formula, space group, system, functional, remark, result
ordered ZnSe0.5S0.5, "Pmn2_1, No. 31", "(1 0 0) surface, 3.9 Å thin film", PBE, doubtful: it includes the strain energy of another functional's geometry, surface energy 0.32 J/m2
Al2Si2O7, "C2/c, No. 15", "(0 0 1) surface, 13.2 Å thin film", r2SCAN, -, electron affinity 1.44 eV
PbHgSe2, "R3m, No. 160", "2D sheet, 3-layer stack", PBEsol+D3, doubtful: the gap is so narrow that the bands may be crossed or inverted, calculated energy band gap 0.08 eV
CeFeCoP2, "I-4m2, No. 119", "(1 0 0) surface, 3.7 Å thin film", PBE, doubtful, DOS within ~0.2 eV of E_F 1.146 states/eV per atom
Hg2Zn2S3Se, P3m1, "neutral Hg vacancy (next to 1 S and 3 Se), 32-atom cell, from the pure elements", PBEsol, doubtful, formation energy 1.21 eV
HgMg2SeTe2, "Imm2, No. 44", "(1 0 0) surface, 6.7 Å thin film", HSE06@PBE, -, calculated energy band gap 2.32 eV
Cu3Rh, "Pm-3m, No. 221", -, PET-MAD-S 1.6 (machine-learned potential), -, "shear modulus (VRH average) 58.62 GPa; Young's modulus (Voigt–Reuss–Hill average) 155.1 GPa; highest Gamma-point phonon wavenumber of the calculated cell 250.5 cm^-1; mixing enthalpy (reference states: Rh and Cu, both in space group Fm-3m) 26.58 meV/atom; ν (Hill average) 0.323; aggregate compressional wave velocity V_P 4.734 km/s"
ordered ThSe0.5S2.5, "Pm, No. 6", "2D sheet, 2-layer stack", HSEsol, doubtful, electron affinity 4.18 eV